At the GGA-PBEsol level, Ag2RuZr (I4/mmm) shows a resistivity times mean free path, ρλ (mean over directions) of 22.13 10⁻¹⁶ Ω m², a resistivity times mean free path, ρλ (in the basal plane) of 27.45 10⁻¹⁶ Ω m², a resistivity times mean free path, ρλ (along c) of 15.95 10⁻¹⁶ Ω m² and a Poisson's ratio (Hill average) of 0.336.

At the GGA-PBEsol level, V4NbMo (F-43m) shows a resistivity times mean free path, ρλ (mean over directions) of 18.71 10⁻¹⁶ Ω m², a Poisson's ratio (Hill average) of 0.352, a longitudinal speed of sound in a polycrystal of 6.378 km/s, a transverse speed of sound in a polycrystal of 3.045 km/s and an elastic Debye temperature of 420.1 K.

According to GGA-PBEsol, Cu2HfSc2 (P-3m1) (remark: doubtful: two programs disagree under PBEsol) has a resistivity times mean free path, ρλ (mean over directions) of 17.22 10⁻¹⁶ Ω m² and a resistivity times mean free path, ρλ (in the basal plane) of 16.16 10⁻¹⁶ Ω m².

According to GGA-PBEsol, NiRuW2 (P4/mmm) has a resistivity times mean free path, ρλ (mean over directions) of 8.494 10⁻¹⁶ Ω m², a resistivity times mean free path, ρλ (in the basal plane) of 8.181 10⁻¹⁶ Ω m², a resistivity times mean free path, ρλ (along c) of 9.198 10⁻¹⁶ Ω m² and a Poisson's ratio (Hill average) of 0.307.

At the GGA-PBEsol level, ZrHfO (P3m1) shows a resistivity times mean free path, ρλ (mean over directions) of 17.53 10⁻¹⁶ Ω m², a resistivity times mean free path, ρλ (in the basal plane) of 25.73 10⁻¹⁶ Ω m², a resistivity times mean free path, ρλ (along c) of 10.71 10⁻¹⁶ Ω m², a Poisson's ratio (Hill average) of 0.268, a longitudinal speed of sound in a polycrystal of 5.537 km/s and a transverse speed of sound in a polycrystal of 3.117 km/s.

At the GGA-PBEsol level, CuNiRu (I4mm) shows a resistivity times mean free path, ρλ (mean over directions) of 5.985 10⁻¹⁶ Ω m², a resistivity times mean free path, ρλ (in the basal plane) of 5.224 10⁻¹⁶ Ω m², a resistivity times mean free path, ρλ (along c) of 8.445 10⁻¹⁶ Ω m², a Poisson's ratio (Hill average) of 0.320, a longitudinal speed of sound in a polycrystal of 5.854 km/s and a transverse speed of sound in a polycrystal of 3.011 km/s.

According to GGA-PBEsol, AuNi2Zn (I-4m2) has a resistivity times mean free path, ρλ (mean over directions) of 9.256 10⁻¹⁶ Ω m², a resistivity times mean free path, ρλ (in the basal plane) of 10.14 10⁻¹⁶ Ω m², a resistivity times mean free path, ρλ (along c) of 7.879 10⁻¹⁶ Ω m², a Poisson's ratio (Hill average) of 0.362, a longitudinal speed of sound in a polycrystal of 4.583 km/s and a transverse speed of sound in a polycrystal of 2.133 km/s.

According to GGA-PBEsol, Al2NbTi (P4/mmm) has a resistivity times mean free path, ρλ (mean over directions) of 10.04 10⁻¹⁶ Ω m², a resistivity times mean free path, ρλ (in the basal plane) of 11.07 10⁻¹⁶ Ω m², a resistivity times mean free path, ρλ (along c) of 8.464 10⁻¹⁶ Ω m² and a Poisson's ratio (Hill average) of 0.309.

At the GGA-PBEsol level, NiPtAuTa (I-4m2) shows a resistivity times mean free path, ρλ (mean over directions) of 15.25 10⁻¹⁶ Ω m², a resistivity times mean free path, ρλ (in the basal plane) of 12.40 10⁻¹⁶ Ω m², a resistivity times mean free path, ρλ (along c) of 28.24 10⁻¹⁶ Ω m², a Poisson's ratio (Hill average) of 0.347, a longitudinal speed of sound in a polycrystal of 4.529 km/s and a transverse speed of sound in a polycrystal of 2.191 km/s.

At the GGA-PBEsol level, Li3Ni (P4/mmm) shows a resistivity times mean free path, ρλ (mean over directions) of 9.258 10⁻¹⁶ Ω m², a resistivity times mean free path, ρλ (in the basal plane) of 7.384 10⁻¹⁶ Ω m², a resistivity times mean free path, ρλ (along c) of 18.80 10⁻¹⁶ Ω m², a Poisson's ratio (Hill average) of 0.331, a longitudinal speed of sound in a polycrystal of 4.465 km/s and a transverse speed of sound in a polycrystal of 2.245 km/s.

At the GGA-PBEsol level, CuIr2Ru (P4/mmm) shows a resistivity times mean free path, ρλ (mean over directions) of 5.720 10⁻¹⁶ Ω m², a resistivity times mean free path, ρλ (in the basal plane) of 4.898 10⁻¹⁶ Ω m², a resistivity times mean free path, ρλ (along c) of 8.614 10⁻¹⁶ Ω m², a Poisson's ratio (Hill average) of 0.263, a longitudinal speed of sound in a polycrystal of 5.562 km/s and a transverse speed of sound in a polycrystal of 3.154 km/s.

According to GGA-PBEsol, AuV (P4/mmm) has a resistivity times mean free path, ρλ (mean over directions) of 6.295 10⁻¹⁶ Ω m², a resistivity times mean free path, ρλ (in the basal plane) of 5.262 10⁻¹⁶ Ω m², a resistivity times mean free path, ρλ (along c) of 10.36 10⁻¹⁶ Ω m², a Poisson's ratio (Hill average) of 0.331, a longitudinal speed of sound in a polycrystal of 4.692 km/s and a transverse speed of sound in a polycrystal of 2.361 km/s.

According to GGA-PBEsol, SnAgAu2 (I-4m2) has a resistivity times mean free path, ρλ (mean over directions) of 13.62 10⁻¹⁶ Ω m², a resistivity times mean free path, ρλ (in the basal plane) of 11.65 10⁻¹⁶ Ω m², a resistivity times mean free path, ρλ (along c) of 20.59 10⁻¹⁶ Ω m², a Poisson's ratio (Hill average) of 0.425, a longitudinal speed of sound in a polycrystal of 3.199 km/s and a transverse speed of sound in a polycrystal of 1.152 km/s.

At the GGA-PBEsol level, MgTaRh2 (P4/mmm) shows a resistivity times mean free path, ρλ (mean over directions) of 8.856 10⁻¹⁶ Ω m², a resistivity times mean free path, ρλ (in the basal plane) of 10.73 10⁻¹⁶ Ω m², a resistivity times mean free path, ρλ (along c) of 6.561 10⁻¹⁶ Ω m², a Poisson's ratio (Hill average) of 0.312, a longitudinal speed of sound in a polycrystal of 4.366 km/s and a transverse speed of sound in a polycrystal of 2.283 km/s.

At the GGA-PBEsol level, Ni2AgMo (I-4m2) shows a resistivity times mean free path, ρλ (mean over directions) of 12.04 10⁻¹⁶ Ω m², a resistivity times mean free path, ρλ (in the basal plane) of 9.358 10⁻¹⁶ Ω m², a resistivity times mean free path, ρλ (along c) of 28.14 10⁻¹⁶ Ω m² and a Poisson's ratio (Hill average) of 0.369.

At the GGA-PBEsol level, GaTi2C (R3m) shows a resistivity times mean free path, ρλ (mean over directions) of 17.94 10⁻¹⁶ Ω m², a resistivity times mean free path, ρλ (in the basal plane) of 12.69 10⁻¹⁶ Ω m², a resistivity times mean free path, ρλ (along c) of 103.8 10⁻¹⁶ Ω m², a Poisson's ratio (Hill average) of 0.200, a longitudinal speed of sound in a polycrystal of 7.345 km/s and a transverse speed of sound in a polycrystal of 4.496 km/s.